First-principles data

a-Ti42Si8N50, without spin
functional: r2SCAN
remark: not checked against measurements; a learned potential made the glass; rough, from one cell
bulk modulus: 180 GPa